* trigonal BaMgS2O8 (space group P-3m1, no. 164): LDA volume 13.5 Å³ per atom
* tetragonal CaPd2PSb (space group I4mm, no. 107): PBEsol volume 19.2 Å³ per atom